Simulation summary

PBEsol gives LuMn₂Sb₂ in P3̄m1 a θD from the mean sound velocity of 213.6 K.

r2SCAN predicts that V₅Pt in Cmmm has a θD from the mean sound velocity of 405.0 K.

PBEsol predicts that Be₃Cd₂Zn₂Te₇ in R3m has a θD from the mean sound velocity of 229.1 K.

PBEsol gives Ag2ZnSiSe4 in Pmn21 a θD from the mean sound velocity of 212.3 K and a hole conductivity effective mass (directional harmonic mean) of 0.238 m₀.